First-principles data

Q: What does scalar-relativistic r2SCAN give for an isolated pair of neutral S and Ru atoms (lowest electronic state found, positive if the Ru end is positive)?
A: The dipole moment (2 Å apart) is 3.35 D.

Q: What does scalar-relativistic r2SCAN give for an isolated pair of neutral Na and Al atoms (lowest electronic state found, positive if the Al end is positive)?
A: The dipole moment (0.35 Å apart) is -1.88 D, the dipole moment (0.4 Å apart) is -1.98 D, the dipole moment (0.45 Å apart) is -2.01 D, the dipole moment (0.5 Å apart) is -2.04 D, the dipole moment (0.6 Å apart) is -0.72 D and the dipole moment (0.7 Å apart) is -2.12 D.

Task: estimate the ωB97M-V without VV10//ωB97X-D3(BJ) result for gaseous WHF3 (name: trifluorohydridotungsten).
Answer: dipole moment 0.73 D

Task: estimate the ωB97M-V without VV10//ωB97X-D3(BJ) result for gaseous InMe2(NHMe) (name: dimethyl(methylamido)indium).
Answer: dipole moment 0.54 D